Computed values

bixbyite Y₂O₃, tin-for-yttrium substitution (SnY), net charge -2, electron spin 1/2, host Y site with 6 bonds to O averaging 2.28 Å, symmetry close to C3 | HSE06 (remark: this charge is never the stable one) | net unpaired spin on all oxygen atoms combined: 0.37 electrons | net unpaired spin on all tin atoms combined: 0.43 electrons | net unpaired spin on all yttrium atoms combined: 0.20 electrons
ZrSiO₄ in No. 141, oxygen-site vacancy (VO), +1 charge state, S = 1/2, symmetry close to Cs | HSE06 (remark: this charge is never the stable one) | net unpaired spin on all oxygen atoms combined: 0.34 electrons | net unpaired spin on all silicon atoms combined: 0.53 electrons | net unpaired spin on all zirconium atoms combined: 0.14 electrons
rutile TiO₂ in No. 136, vanadium-for-titanium substitution, defect charge 0, electron spin 1/2, point symmetry close to C_2v | r2SCAN on HSE06 geometries (remark: its structure isn't quite that of the measured centre) | net unpaired spin on all oxygen atoms combined: -0.03 electrons | net unpaired spin on all titanium atoms combined: 0.09 electrons | net unpaired spin on all vanadium atoms combined: 0.95 electrons
low quartz (SiO₂), oxygen–sulfur defect pair (Oᵢ–S_O), -1 charge state, S = 1/2, symmetry close to C1 | r2SCAN on HSE06 geometries (remark: this charge is never the stable one) | net unpaired spin on all oxygen atoms combined: 0.28 electrons | net unpaired spin on all sulfur atoms combined: 0.73 electrons | net unpaired spin on all silicon atoms combined: -0.01 electrons
baddeleyite (ZrO₂), tantalum–scandium defect pair (TaZr–ScZr), -1 charge state, S = 1/2, symmetry close to C1 | PBEsol on HSE06 geometries | net unpaired spin on all oxygen atoms combined: 0.28 electrons | net unpaired spin on all scandium atoms combined: 0.00 electrons | net unpaired spin on all tantalum atoms combined: 0.47 electrons | net unpaired spin on all zirconium atoms combined: 0.25 electrons